When the appearance of H⁺ from gaseous SnH(NH2)2 under electron impact (co-products: Sn(NH2)2 + 2 e⁻) is calculated with PBE0-D3(BJ)//ωB97X-D3(BJ) (remark: not checked against measurements), the 0 K thermochemical limit for the reaction is 14.71 eV.
We ran HSE06 band edges on the r2SCAN+rVV10 line-up on (001)-oriented polar orthorhombic Hf0.5Zr0.5O2 (space group Pca2_1) between short-circuited (110)-oriented tungsten electrodes (8 cation planes thick, ordered alloy, bcc W strained to fit the film, abrupt single-domain model, polarization counted from cubic fluorite, with 1/6 O removed for each outermost cation at its top interface, polarized toward the top interface) (remark: this method missed its lab check) and found that its electron barrier height for polarization directed away from the interface is 2.04 eV, its electron Schottky barrier height with polarization pointing toward the interface is 2.18 eV, its Φ_p (P pointing away from the interface) is 3.74 eV and its hole injection barrier at the electrode to which the polarization points is 3.60 eV.
When the aqueous reaction H2O + Si(OH)2(NHSiH3)(CH2SiH3) → SiH3(NH2) + Si(OH)3(CH2SiH3) (undissociated molecules at 1 mol/L in pure water, no explicit solvent) is calculated with PBE0-D3(BJ)/SMD//B3LYP-D4 (remark: checked against only a few measurements), the ΔG_rxn at 25 °C is -34.0 kJ mol⁻¹.
We ran LC-ωPBE-D3(BJ)/SMD//B3LYP-D4 on Si–Si bond cleavage by HF in water at the (100)-like Si(OH)F-Si edge site of the H-terminated Si10 cage cluster (associative attack at 1 molar etchant, with 3 more water molecules included explicitly) (remark: this method missed its lab check; the change with temperature is unreliable) and found that its log10 k (Eyring, per bond, k in s⁻¹, 80 °C, 1 M etchant) is 0.6.
When a F_i-O_i pair in Si (charge 0, spin 1/2, about Cs symmetry, nucleus: Si with 4 Si at 2.31 to 2.37 Å and 1 F at 2.49 Å, 2.33 Å from the atom with the most spin) is calculated with PBEsol on HSE06 geometries (remark: this charge is never the stable one; the isotropic part lacks core polarization), the ²⁹Si isotropic hyperfine coupling constant is -42.9 MHz and the ²⁹Si anisotropic hyperfine parameter b (with A∥ = a + 2b) is -2.07 MHz.
We ran optB86b-vdW on r2SCAN geometries on solute Mn atoms in TaSi2 (P6_222, No. 180) (chemical potentials bounded by the elemental phases or spontaneous vacancy formation, competing compounds not considered) (remark: not checked against measurements) and found that its activation energy for interstitial diffusion at equilibrium under Ta-rich conditions, referenced to the most stable site is 3.67 eV and its activation energy for interstitial diffusion at equilibrium under Si-rich conditions, referenced to the most stable site is 4.19 eV.
When an ordered monolayer of the thiol C18H38S (R-SH → RS* + ½ H2, R = octadecyl) on pristine (110) facet of Mo (4.09 × 10¹⁴ molecules/cm², 2 per cell) is calculated with rev-vdW-DF2, the N_gauche in the tails is 0 per cell, the average number of bonds between adsorbate and surface, N_b is 3.5 per molecule and the mean molecule–substrate sulfur–molybdenum bond distance is 2.52 Å.
When the gas-phase reaction In(OAc) → In + OAc is calculated with a collision-limit estimate on ωB97M(2)//PBE0-D3(BJ) (remark: not checked against measurements; spin-orbit coupling is treated only roughly), the log₁₀ of the upper-bound high-pressure-limit rate coefficient in s⁻¹ at 200 °C is -31.0, the log₁₀ of the upper-bound high-pressure-limit rate coefficient in s⁻¹ at 300 °C is -22.8 and the log₁₀ of the upper-bound high-pressure-limit rate coefficient in s⁻¹ at 400 °C is -17.0.
We ran LAK on r2SCAN geometries on an O atom (bonded to 2 Ga and 1 Zn at 1.86 to 2.20 Å) in amorphous InGaZnO4 of low density (5.53 g/cm³) (defect-free, quenched sample 4) (remark: such values missed their lab check; a learned potential made the glass) and found that its C_Q (e²qQ/h) of ¹⁷O is 6.05 MHz.
We ran HSE on wurtzite GaN with Sc on 25% of the cation sites, with the dopants filling whole columns along c (stress-free, Ga36Sc12N48 cell) (remark: not checked against measurements) and found that its static dielectric constant perpendicular to c at fixed strain is 10.09 and its c-axis static dielectric constant, strain-clamped is 11.79.
When a free-standing (001) slab of polar orthorhombic (Pca21) ZrO2 with 3 cation layers (P along [001], double-sided H2O adsorption (2 per face) with 1 H⁺ removed at P+ and re-adsorbed at P−, all per 27 Å² cell) is calculated with r2SCAN on r2SCAN+rVV10 geometries (remark: not checked against measurements; sensitive to the arrangement of H), the vacuum-level shift on going from the negatively to the positively polarised face is 0.32 eV.
When the reaction Hf(hfac)2* + 2 F* → Hf vacancy + HfF2(hfac)2(g) at a top Hf atom (originally bonded to 6 F) on HfF4(100) (1.52 nm² cell) is calculated with rev-vdW-DF2//r2SCAN+rVV10 (remark: not checked against measurements; a state may be metastable; crowded by its periodic images), the energy change on desorption of the etch product is 2.69 eV.
We ran TASK on an N vacancy near the interface of Si4O5N2 on Si(001) (1.7 Å into the amorphous Si4O5N2 from interface 1, at a site bonded to 3 Si) (remark: one site in one model; one charge is only metastable; a lower state of another sort isn't counted; not converged with the cell's size; the same calculation in HSE06 missed its lab check) and found that its Fermi energy relative to the Si VBM at which charge states 0 and -1 are equally stable is -0.12 eV.
When the gas-phase dissociative ionization e⁻ + Fe(C2Me2)(CO)3 → Fe(C2Me2)(CO)2 + CO⁺ + 2 e⁻ (C2Me2: 2-butyne) is calculated with PBE0-D3(BJ)//ωB97X-D3(BJ) (remark: not checked against measurements; the double hybrid and the other functionals disagree), the 0 K thermochemical limit for the reaction is 15.25 eV.
We ran transition-state theory on ωB97M-V//r2SCAN+rVV10 on the reaction SiMe2(NMe2)2 → SiMe2(NMe2)* + NMe2* (SiMe2(NMe2)2 = bis(dimethylamino)dimethylsilane) on amorphous HfO2 surface with an OH density of 6.7 nm⁻² (cell footprint 1.19 nm², gas pressure set to 10 Pa) (remark: r2SCAN+rVV10 missed its lab check on sticking probabilities; one patch of a glass that a learned potential made; other bonds change too; the product can fall back, so it assumes a further step that takes 1 s; with estimated vibrations) and found that its base-10 logarithm of the per-site net rate in s⁻¹ at 150 °C, assuming no competing reactions is -8.6, its base-10 logarithm of the per-site net rate in s⁻¹ at 250 °C, assuming no competing reactions is -10.2, its base-10 logarithm of the per-site net rate in s⁻¹ at 350 °C, assuming no competing reactions is -11.5 and its base-10 logarithm of the per-site net rate in s⁻¹ at 450 °C, assuming no competing reactions is -12.4.
We ran ωB97X-D3(BJ) on gaseous WF2(NH2) (name: amidodifluorotungsten) (remark: a ground state's spin is unsure) and found that its ZPVE is 0.805 eV, its minimum harmonic frequency ω_min is 146 cm⁻¹ and its maximum harmonic vibrational wavenumber is 3634 cm⁻¹.
We ran scalar-relativistic r2SCAN on the isolated neutral In–Au diatomic system (ΔE = E_pair − ΣE_atom, lowest electronic state identified) (remark: not checked against measurements) and found that its E_int at R = 0.9 Å is 497.5 eV, its E_int at R = 1 Å is 316.6 eV, its E_int at R = 1.1 Å is 204.3 eV, its E_int at R = 1.2 Å is 133.1 eV, its E_int at R = 1.3 Å is 87.15 eV and its E_int at R = 1.4 Å is 56.19 eV.
We ran HSE on C_O in the TaC(001)/m-HfO2(001)/TaC(001) stack (1.3 angstrom from the electrode's outer atomic plane at interface no. 1, bonding partners 2 Hf and 1 Ta, 7.5×10¹³ per square centimetre) (remark: one site in one model; the defect moves or rebonds away from this site; another form of the defect shifts it differently; only its sign was checked against measurements) and found that its shift of the metal/oxide barrier for electrons (positive toward higher effective work function) is 0.06 eV.
When Sc_i in Al2Sc (Fd-3m, No. 227) (displacing one Al atom from its lattice site) is calculated with RPBE + defect scattering theory (remark: not checked against measurements; less reliable, as a host atom has left its site), the residual resistivity per atomic percent in the dilute limit is 47.6 μΩ cm per at.%.
We ran DD-PBE0 on the nitrogen-on-oxygen substitutional defect in amorphous indium-gallium-zinc oxide (In:Ga:Zn molar ratio of 2:1:1) (O site originally coordinated by two Ga (1.86, 1.88 Å), one Zn (2.10 Å) and one In (2.14 Å)) (remark: a learned potential made the glass; not checked against measurements, and a related check on crystals missed; one site in one model) and found that its (1+/1-) CTL below the CBM is 1.33 eV and its (1+/1-) CTL above the VBM is 1.77 eV.
When a C atom (in C6H16HfN2; bonded to 3 H and N; C-N 1.47 Å) of reacted Hf(NEtMe)4 (split into C6H16HfN2 (on O and Si) and 2 × C3H8N (on Si)) on dried non-crystalline SiO2 with strained, surface-exposed Si and free OH at an areal density of 1.4 nm⁻² (surface coverage 0.69 nm⁻²) is calculated with PBEsol ΔSCF on r2SCAN+rVV10 geometries (remark: its lab check passed, but had no case like this; one small patch, and a learned potential made the glass; the surface is metastable, as it has a lower form; other products may be lower), the C 1s binding energy (referenced to the vacuum level of the adsorbate-free surface, calibrated to one measured line) is 290.54 eV.
We ran ωB97M-V//ωB97X-D3(BJ) on the gas-phase dissociation AcOnBu⁺ (rearranged) → CH3CH2CH2CH2O⁺ (rearranged) + CH3CO (parent molecule: butyl acetate) (remark: not checked against measurements) and found that its D(0 K) is 1.33 eV.
We ran CCSD(T)//ωB97X-D3(BJ) on the vapor-phase elimination of atomic I from CClBrI2 to give CClBrI (remark: not checked against measurements) and found that its 0 K bond dissociation energy is 1.61 eV.
When the three-pulse thermal ALD process for CoSi with Co2(CO)8 first, SiH4 second and H2 third on Co- and Si-co-terminated CoSi(100) (doses: 10 Pa for 2 s then 100 Pa for 10 s then 100 Pa for 10 s, with 5 s purges) is calculated with a mean-field microkinetic model on rev-vdW-DF2 (worse than guessing on published processes) (remark: this model missed its lab check; growth from the precursor alone may be false; the model has no sink for the precursor's carbon, so any that stays limits growth; unlimited, CVD-like growth from an endless supply of gas, off the film's composition, with solid C favoured), the net areal density of Co atoms added per cycle at 300 °C is 4300 atoms/nm², the net areal density of Si atoms added per cycle at 300 °C is 8600 atoms/nm², the net areal density of Co atoms added per cycle at 400 °C is 160000 atoms/nm² and the net areal density of Si atoms added per cycle at 400 °C is 310000 atoms/nm².
We ran ωB97M-V/C-PCM//B3LYP-D4 on Zr-O bond breaking by aqueous HF/H3O⁺ etchant in the Zr(OH)3-OSi(OH)3 cluster model of Zr silicate (microsolvated by 3 additional H2O, c(preassociated etchant) = 1 mol/L, entering ligand first adds to the metal center) (remark: this method missed its lab check; the change with temperature is unreliable; the metal has fewer neighbors than in many solids, so may react far more easily than its film; the metal may hold too few waters; ωB97M-V's barriers on metals are below measured ones; forms with a further bridge, which can be much lower, were left out) and found that its decadic logarithm of the Eyring–Polanyi rate per bond in s⁻¹ at 80 °C with the pre-formed etchant complex at 1 mol dm⁻³ is -0.7.
We ran GGA-PBEsol on H_i in Ge (in the q = -1 charge state) (remark: from a small supercell, whose images affect the defect strongly) and found that its minimum hydrogen–germanium separation r_min is 1.71 Å, its hydrogen–germanium separation for the 2nd through 4th closest neighboring germanium atoms is 2.56 Å, its H–Ge distance (5th to 7th nearest Ge atoms) is 2.83 Å and its H–Ge distance (8th to 10th nearest Ge atoms) is 2.95 Å.
When a W atom (bonded to 2 Si at 2.48 to 2.52 Å and 10 W at 2.67 to 3.15 Å; in the electrode's outer plane) in a stack of amorphous SiO2 between W(110) electrodes with 1.8 more O per nm² is calculated with r²SCAN (remark: one small model of the interface; the stack has a lower, rebuilt form), the ground-state QTAIM charge of W is 0.03 e.
When an In atom (bonded to 5 O at 2.08 to 2.33 Å) in amorphous In-Ga-Zn-O (In:Ga:Zn = 5:1:6) (pristine, quenched model 3) is calculated with HSE06 on r2SCAN geometries (remark: such values missed their lab check, which had only other elements; a learned potential made the glass), the ¹¹⁵In quadrupolar coupling constant C_Q is -222 MHz.
When the aqueous conversion of [SbCl3(H2O)] (seesaw, singlet) to [SbCl3(H2O)2] (square pyramidal, singlet) (water gained or lost referenced to the liquid) is calculated with ωB97M-V/SMD//B3LYP-D4 with 12 explicit outer waters and a learned potential's vibrations (remark: not checked against measurements; unsure by about 10 kJ/mol), the standard Gibbs energy change at 25 °C is 11.0 kJ mol⁻¹.
When a Zn atom (bonded to 4 O; 3.17 Å from the defect) at an O vacancy holding one H (charge -1; as H on metal; the missing O was bonded to 2 In, 1 Ga and 1 Zn; nearest metals In at 2.0 Å, In at 2.2 Å, Ga at 2.2 Å, Zn at 2.3 Å and Ga at 3.5 Å) in amorphous In-Ga-Zn-O (In:Ga:Zn = 1:3:2) is calculated with LAK on r2SCAN geometries (remark: such values missed their lab check; a learned potential made the glass; metals trap two of the electrons, and in HSE06 such forms are almost never as stable as charge +1), the zinc-67 quadrupolar coupling C_Q is 24.0 MHz.
We ran HSE06 ΔSCF on r2SCAN geometries on an O atom (of a hydroxyl; neighbours Ga at 2.10 Å (which has 5 O), Ga at 2.10 Å (3 O), Ga at 2.13 Å (5 O); H at 1.010 Å; 1.01 Å from the defect) at interstitial H (charge -1; as a hydroxyl; nearest metals Ga at 2.4 Å, Ga at 2.4 Å, Ga at 2.5 Å, Ga at 2.5 Å and Ga at 2.6 Å) in amorphous Ga-Zn oxide (Ga:Zn = 2:1) (remark: a learned potential made the glass; metals trap two of the electrons, and in HSE06 such forms are almost never as stable as charge +1; without the cell's charged background, about 0.2 eV higher per unit of positive charge) and found that its core-electron binding energy shift ΔCEBE of O 1s from the O mean in the defect-free film is 1.43 eV.
We ran HSE on Cl on O's site next to N on O's site in β-Ga2O3 (C2/m) (in its lowest form at each charge) (remark: the pair may not be bound; not checked against measurements) and found that its lowest principal elastic dipole moment at charge +2 and E_F = E_v (positive sign: defect expands the lattice) is 10.0 eV, its intermediate principal value of the elastic dipole tensor (positive = expansive) for charge state +2, Fermi level at the VBM is 18.2 eV and its largest eigenvalue of the defect force-dipole tensor at charge +2, with the Fermi level at the valence band edge (positive when the defect expands the lattice) is 19.2 eV.